When the Ga₂InTe₄ (101) surface [No. 121] (16.3 Å thick film) is calculated with rev-vdW-DF2, the density of states within about 0.2 eV of the Fermi level is 0.417 states/eV per atom. When the SnAlZn₂Ba (100) surface [No. 107] (6.9 Å thick film) is calculated with HSE12+SOC, the calculated band gap is 0.00 eV. We ran DFT-r2SCAN on Co₂Ti [No. 62] (remark: doubtful) and found that its calculated band gap is 0.00 eV. We ran PET-OMat-S (machine-learned potential) on NaFeP [P4/nmm] and found that its lowest optical phonon at the zone centre (negative if imaginary) is 157.9 cm⁻¹. When V(Cd)⁰ in CdZr [No. 129] (36 atoms per supercell) is calculated with DFT (LDA), the density of states within about 0.4 eV of the Fermi level is 0.763 states/eV per atom. We ran MACE-MPA-0 (machine-learned potential) on Ni₄Ti [No. 87] and found that its elastic constant C44 is 103.7 GPa, its Poisson's ratio (Hill average) is 0.320, its longitudinal speed of sound in a polycrystal is 5.718 km/s, its transverse speed of sound in a polycrystal is 2.941 km/s and its elastic Debye temperature is 432.2 K. When In₃AuSr₂ [No. 8] is calculated with DFT-HSE06, the density of states within about 0.4 eV of the Fermi level is 0.398 states/eV per atom. We ran DFT-HSE06 on MgCdTe2 [Pmc21] and found that its calculated widest gap near the Fermi level is 2.357 eV and its calculated gap between filled and empty levels is 2.357 eV.